Calculated properties

β-Si₃N₄(0001) bearing 6.0 NH₂ groups and 6.0 NH groups per nm², reaction N-H* + Mn(iPr-amd)2 → N-Mn(iPr-amd)* + HiPr-amd (first ligand exchange; iPr-amd = N,N'-diisopropylacetamidinato), surface cell area 1.50 nm²; HSE06-D3(BJ)//r2SCAN+rVV10 (remark: not checked against measurements); ΔE_ads before reaction (negative if bound) -1.16 eV; reaction energy from separated reactants to separated products 0.11 eV; energy of the separated products relative to the separated reactants, at the best site found -0.27 eV; energy of reaction from isolated reactants to adsorbed products, before any product desorbs -0.83 eV; desorption energy E_des (gaseous product) 0.94 eV
SiHCl₃* dissociation to SiHCl₂* + Cl* on the (100) face of Ni-terminated δ-Ni₂Si, axes chosen so that b < a < c, carrying 13.4 Si per nm², 1.05 nm² surface supercell; rev-vdW-DF2 (remark: this method missed its lab check on clean surfaces' barriers; the surface itself rearranges); reverse activation energy relative to the separately adsorbed products 1.89 eV
NH₂/H-terminated GaN(101̄0) (one NH₂ on each top-layer Ga, one H on each top-layer N), C atom (in CH5GaN; bonded to 3 H and Ga) of the adsorbed product of the step N-GaMe2* + NH3 → N-GaMe(NH2)* + CH4 (earlier: GaMe3 binds at N-H and loses Me as CH4), adsorption density 1.01 nm⁻²; PBEsol ΔSCF on r2SCAN+rVV10 geometries (remark: its lab check passed, but had no case like this; the product may have lower forms); C 1s binding energy (referenced to the vacuum level of the adsorbate-free surface, calibrated to one measured line) 288.20 eV
amorphous Al2O3 between Mo(110) electrodes with 6.2 more O per nm², O atom (bonded to 3 Mo at 2.07 to 2.18 Å; 3.3 Å from the defect's centre; 1.3 Å outside the electrode's outer plane) at Ti on Al's site (2.3 Å into the amorphous Al2O3 from the electrode's outer plane) in a stack; r2SCAN ΔSCF (remark: atoms' shifts narrowly missed their lab check; one small model of the interface; the stack has a lower, rebuilt form; includes a wider rearrangement of the stack; atoms move off their sites; the oxide's binding energies are probably too high); O 1s core-electron binding energy (CEBE) from the Fermi level, with one-line calibration to experiment 530.38 eV
amorphous ZrO₂ film on amorphous Al₂O₃, Zr atom (bonded to 7 O at 2.06 to 2.28 Å; 3.3 Å from the defect's centre; 4.9 Å into the amorphous ZrO2 from the other interface) at interstitial H (charge +1; 5.1 Å into the amorphous ZrO2 from the interface) in a stack; HSE06 ΔSCF (remark: atoms' shifts narrowly missed their lab check; one small model of the interface; includes a wider rearrangement of the stack); Zr 3d core-electron binding energy shift (ΔCEBE), zeroed at the interior average of the amorphous ZrO₂ film without the defect -0.12 eV
GaAs(110), with one OH on each top Ga and one H on each top As, surface O atom (bonded to Ga, and to Si of the adsorbate; level with the adsorbate-free surface's top heavy atom) beside the adsorbed product of the step O-H* + Si2Cl6 → O-Si(SiCl3)Cl2* + HCl (SiCl3 = trichlorosilyl), coverage 0.74 per nm²; r2SCAN on r2SCAN+rVV10 geometries (remark: the surface is metastable, as it has a lower form; the product may have lower forms); atoms-in-molecules (AIM) charge on O in the ground state -1.48 e; final-state Bader charge of O, including the core-hole charge -0.87 e
reaction cyclo[CH2CH2CH2CHCHCH]* → chd* + H* on Si/Ti-terminated C54-TiSi2(131) (axes a < b < c), chd: 1,3-cyclohexadiene; RPBE//rev-vdW-DF2; reaction barrier measured from the adsorbed reactant 0.62 eV
Os (space group P63/mmc), Ti migration by the vacancy mechanism, on Os's site, paired with a vacancy of Os; PBEsol on r2SCAN geometries (remark: the same calculation in r2SCAN missed its lab check on differences between solutes); intrinsic diffusion activation energy (equilibrium vacancies) 6.63 eV; diffusion activation energy at constant vacancy concentration 3.15 eV
Ni(CH₂CHCH₂)₂* → Ni(CH₂CHCH₂)* + CH₂CHCH₂* on Cl-precovered, Si-terminated NiSi₂(111) (7.8 Cl/nm²), 1.15 nm² surface supercell; harmonic transition-state theory on r2SCAN+rVV10//rev-vdW-DF2 (remark: the same calculation in rev-vdW-DF2 missed its lab check on clean surfaces' barriers; it may split as it lands; the surface itself rearranges; the layer rearranges into a higher form than its reference, and a lower one may exist; may be too fast, as any rise to the separated fragments isn't counted); 200 °C forward rate constant, log10(k/s⁻¹) -0.2; 300 °C forward rate constant, log10(k/s⁻¹) 1.8; 400 °C forward rate constant, log10(k/s⁻¹) 3.1
decomposition of Ni(CH₂CHCH₂)₂* to Ni(CH₂CHCH₂)(CH₂CHCH)* + H* over Al/Ni-terminated NiAl(110) in the presence of coadsorbed CH₃ (6.4 nm⁻²), 0.94 nm² surface supercell; rev-vdW-DF2 (remark: this method missed its lab check on clean surfaces' barriers; the barrier may be far too high, as the path may not begin at the reactant's lowest pose; it binds differently on the clean surface); ETS(covered) − ETS(clean), both relative to the gas phase 0.94 eV
ordered In₀.₂₅Al₀.₇₅P (space group No. 215), Ta atom occupying an Al lattice site, chemically ordered alloy; DD-RSH-CAM (remark: spin-orbit coupling matters here, and is left out; less sure for a partly filled d or f shell; a charge may not be stable); acceptor ionization energy (0/-) 2.49 eV; trap depth Ec − Et (0/-) 0.06 eV
ZrO₂ with the monoclinic P21/c structure and dual cation substitution by Si (3.12%) and Sn (3.12%), cell and ions relaxed to zero stress, single Zr₃₀SiSnO₆₄ SQS cell; HSE06 on r2SCAN+rVV10 geometries (remark: not checked against measurements); energy above the polar orthorhombic phase (Pca2_1) -61.3 meV per formula unit
amine-functionalized monoclinic HfO₂(001) (3.8 bridging NH₂ per nm², 3.8 bridging OH per nm²), band of the symmetric N-H stretch of weakly hydrogen-bonded NH2 bonded to two Hf (one mode per cell) at the reacting site after the step N-H* + MoO2Cl2 → N-MoO2Cl* + HCl, 1.1 nm² supercell; r2SCAN+rVV10 (remark: the product may have lower forms); mean internuclear distance r of the bonds taking part in the stretch 1.017 Å; Cartesian interatomic force constant along the bond 39.7 eV/Å²; hydrogen-bonding distance r(H···Cl) 2.44 Å
α-cristobalite SiO₂(101) surface with 4.9 single silanol groups/nm², reaction O-Si(SiCl3)Cl(OH)* + H2O → O-Si(SiCl3)(OH)2* + HCl (co-reactant's ligand exchange; following O-H* + Si2Cl6 → O-Si(SiCl3)Cl2* + HCl and then O-Si(SiCl3)Cl2* + H2O → O-Si(SiCl3)Cl(OH)* + HCl; the grafted Si is bonded to one O of the surface; SiCl3 = trichlorosilyl), 1.63 nm² surface cell; transition-state theory on RPBE//r2SCAN+rVV10 (remark: r2SCAN+rVV10 missed its lab check on barriers; a higher saddle may lie on the way; a lower path may exist); log10(r/s⁻¹) per free site from the gas at 1 Torr and 100 °C -10.3; log10(r/s⁻¹) per free site from the gas at 1 Torr and 200 °C -8.0; log10(r/s⁻¹) per free site from the gas at 1 Torr and 300 °C -6.5; log10(r/s⁻¹) per free site from the gas at 1 Torr and 400 °C -5.4; log10 of the rate constant (s⁻¹) for reaction from the adsorbed state at 100 °C -4.4; log10 of the rate constant (s⁻¹) for reaction from the adsorbed state at 200 °C -1.0
platinum dialuminide (space group No. 225), fluorite structure, (001)[110] shear, other stress components relaxed; r2SCAN meta-GGA; initial shear modulus 50 GPa
wet-etch step in which HF₂⁻, with NH₄⁺ present, breaks the Si-Si bond of Si(OH)₂-Si on an edge of a ten-atom silicon cluster terminated by H (cluster model of the (100) Si face), in aqueous solution, associative reaction path, 1 M etchant as a preformed complex, 3 added explicit waters; ωB97M-V/SMD//B3LYP-D4 (remark: this method missed its lab check); Gibbs free energy barrier at 25 °C (largest rise from the reactants or any preceding minimum) 48.4 kJ mol⁻¹; log10 of the Eyring rate constant per bond (s⁻¹) at 25 °C and 1 M preassociated etchant 4.3
gaseous AlC12H25N2 in the saturated vapor over solid Al2(C8H15N2)2(Et)4 (C8H15N2 has SMILES CCC(C)N=C1CCC[N-]1), molecular crystal, space group P21/c, Z = 2 in the primitive cell; r2SCAN-D4//rev-vdW-DF2 (remark: the same calculation in rev-vdW-DF2 missed its lab check on differences between like compounds; melting and decomposition are ignored; this method overstates metal-organics' vapor pressures, on average over tenfold); mole fraction at the temperature giving a vapor pressure of 1 Torr 1
amorphous indium gallium zinc oxide with an atomic ratio of In:Ga:Zn = 1:1:4, Zn atom (bonded to 4 O at 1.89 to 2.07 Å), no defects, quench #5; r2SCAN meta-GGA (remark: such values missed their lab check; a learned potential made the glass); nuclear quadrupole coupling constant C_Q of ⁶⁷Zn -18.9 MHz; asymmetry parameter of the nuclear quadrupole interaction 0.57
N substituting for O near the a-HfO₂/a-In₂O₃ interface, within non-crystalline In₂O₃, 2.3 Å from interface no. 1; HSE06 hybrid DFT (remark: one site in one model; shallow levels aren't counted; includes a wider rearrangement of the stack; its depth differs with its charge); stable defect charge at EF − EV = 0, with EV that of a-In₂O₃ 7 e; stable charge q with the Fermi energy at the amorphous In₂O₃ conduction-band edge 2 e
TiC (space group Fm-3m), interstitial S, another low site, S takes a site of C and pushes that atom out, S next to 6 Ti and 3 C, host C displaced off the lattice sites, 0.03 Å from the nearest ideal C site; r2SCAN meta-GGA (remark: not checked against measurements; the lowest interstitial has a host atom off its site, which may take a high barrier to reach); ΔE vs. r2SCAN ground-state site (S coordinated by 6 Ti, off-site host C), excl. ZPE 0.09 eV
MgO(100) (clean surface), etch step NF3(g) → F (on 1 Mg) + NF2 (on 3 Mg and 1 O), with the surface's O-Mg and Mg-O parted (NF3 breaking its N-F bond), 1.41 nm² supercell; transition-state theory on r2SCAN+rVV10 (remark: not checked against measurements); log10(r/s⁻¹) for barrier crossing per vacant site from the gas at 1 Torr and 25 °C -9.6; log10(r/s⁻¹) for barrier crossing per vacant site from the gas at 1 Torr and 250 °C -4.5; log10(r/s⁻¹) for barrier crossing per vacant site from the gas at 1 Torr and 600 °C -1.6; log10 of the rate constant in s⁻¹ for reaction from the adsorbed state at 25 °C -3.6; log10 of the rate constant in s⁻¹ for reaction from the adsorbed state at 250 °C 3.5; log10 of the rate constant in s⁻¹ for reaction from the adsorbed state at 600 °C 7.3
freestanding (011)-oriented monoclinic Hf₀.₅Zr₀.₅O₂ (P21/c) thin film with a thickness of 8 cation layers, Hf and Zr on alternating planes, each surface covered with 3 NH₃ per 38 Å² cell; r2SCAN+rVV10 (remark: not checked against measurements; sensitive to the arrangement of H; the k-mesh can miss a band edge); depth of the valence band maximum below the higher of the two surface vacuum levels 4.27 eV; IE (lower-E_vac face) 4.21 eV; χ (face with higher E_vac) 0.76 eV; lower-vacuum-level-side electron affinity 0.70 eV; calculated Eg (counting any surface states) 3.51 eV
aqueous oxidation of the Si-P bond of SiH2(OH)-PH2 (a cluster model of phosphorus-doped silicon) by peracetic acid with HF, 3 further explicit waters, etchant at 1 mol/L, its parts already together, a second alternative to the lowest path found, multistep oxidation; ωB97M-V/SMD//B3LYP-D4 (remark: this method missed its lab check; the vibrations don't confirm a saddle); Gibbs free energy barrier at 25 °C (largest rise from the reactants or any preceding minimum) 98.9 kJ mol⁻¹
wurtzite AlN (space group P63mc), Ca on Al's site next to Mg on Al's site, charge +1, spin 3/2, about Cs symmetry, nucleus: Al with 4 N at 1.85 to 1.95 Å, 4.08 Å from the atom with the most spin, mean of 2 alike; DD-PBE0 on HSE06 geometries (remark: a state with opposed spins is lower; the ground state is unsure); aluminum-27 nuclear quadrupole coupling eQV_zz/h 11.1 MHz; Voronoi atomic spin population ρ -0.002 electrons
amorphous InGaZnO₄ surface with 6.9 OH groups per nm², band of the O-H stretch of OH bonded to Ga (one mode per cell) at the reacting site before the step O-H* + AlMe3 → O-AlMe2* + CH4, 1.2 nm² supercell; r2SCAN+rVV10 (remark: not checked against measurements; one small patch, and a learned potential made the glass); integrated IR absorption intensity per cell, polarised along the surface normal 8.4 km/mol
the transition state of the gas-phase ligand exchange Pt(MeCp)(CH3)3 + SiCl4 → Pt(MeCp)(CH3)2Cl + SiCl3CH3, singlet path; ωB97X-D3(BJ); modulus of the imaginary frequency ω‡ 121 cm-1; overall charge on the first reactant's atoms by Hirshfeld (stockholder) partitioning 0.57 e
isolated Au(ads) on biaxially strained Mo(110) (ε = −1.5%, compressive); transition-state theory on r2SCAN+rVV10 (remark: not checked against measurements); rate constant k_hop(25 °C) per path, easiest direction 4.9e+07 s⁻¹; rate constant k_hop(100 °C) per path, easiest direction 3.2e+08 s⁻¹; rate constant k_hop(250 °C) per path, easiest direction 2.7e+09 s⁻¹; rate constant k_hop(400 °C) per path, easiest direction 8.9e+09 s⁻¹
amorphous indium gallium zinc oxide with an atomic ratio of In:Ga:Zn = 10:1:1, In atom (bonded to 6 O; to 5 O without the defect; 3.83 Å from the defect) at an O vacancy (charge +2; the missing O was bonded to 2 In and 1 Ga; nearest metals Ga at 2.1 Å, In at 2.4 Å, In at 2.4 Å, Zn at 2.9 Å and In at 3.5 Å); r2SCAN meta-GGA (remark: such values missed their lab check, which had only other elements; a learned potential made the glass); ¹¹⁵In quadrupole coupling C_Q (eQV_zz/h) 300 MHz; asymmetry parameter of the nuclear quadrupole interaction 0.74
cobalt disilicide (space group No. 225), randomly distributed substitutional Ag on Co sites, 36% of Co sites, equivalent to 12.1 per 100 total lattice sites; DFT (PBEsol); density ρ 5.19 g/cm³; ΔV/V0 vs. the defect-free crystal with equal site count (uncertainty ≥ 0.5 percentage points) 13.2 %
cubic diamond (carbon), substitutional Ce atom, q = +2; PBEsol (partly with r2SCAN force constants) + T-matrix (remark: not checked against measurements; from a small supercell, whose images affect the defect strongly); lowest-lying phonon scattering resonance frequency, phase-shift derived, sharp or broad 5.0 THz
O vacancy near the interface of a-SiO₂ on ML MoS₂, at a depth of 6.1 Å in amorphous SiO₂ from interface 1, 2-fold coordinated by Si; HSE06+D3(BJ) (remark: one site in one model; this method missed its lab check); Et − EV (+2/0, ML MoS₂) 0.37 eV; depth of the (+2/0) trap level below the conduction band edge of monolayer MoS₂ 1.75 eV; Fermi level above the amorphous SiO₂ VBM at which charge states +2 and 0 have equal formation energy 3.10 eV; thermodynamic transition level (+2/0), energy below the conduction band minimum of amorphous SiO₂ 4.37 eV
Cl transfer from Al(N(CH₃)₂)3Cl* to the Al/Ru-terminated RuAl(110) surface to give Al(N(CH₃)₂)3* and Cl*; RPBE//rev-vdW-DF2; reaction barrier measured from the adsorbed reactant 0.09 eV